{"compound": "NaCl-type gallium monotelluride", "system": "Bi_Ga, 1/27 substitution", "method": "MACE-MPA-0 (machine-learned potential)", "substitution energy [eV]": 0.20}
{"compound": "hafnium tungsten titanium carbide (HfWTi2C4)", "space_group": "#166", "system": "N_C (next to 3 Hf and 3 Ti), 1/16 substitution", "method": "r2SCAN meta-GGA", "substitution energy [eV]": -2.01}